crystal; system; functional; remark; quadrupole coupling C_Q of ¹¹⁵In [MHz]
amorphous In-Zn-O with In:Zn = 2:1; In atom (bonded to 6 O at 2.09 to 2.43 Å), defect-free quenched configuration #3; HSE06 on r²SCAN geometries; "such values missed their lab check, which had only other elements; a learned potential made the glass"; 315